Calculated properties

[r2SCAN+rVV10] monoclinic CoTe2 (C2/m, monoclinic): ΔHf = -0.2 eV/atom [lab value: CoTe2 (Pnnm): formation enthalpy -19.5 kcal/mol, or -0.282 eV/atom (measured at 603-723 K, corrected to 298 K with estimated heat capacity change, emf cell)]
[r2SCAN+rVV10] K2GaAlSi2 (P-6m2): ΔHf = -0.1 eV/atom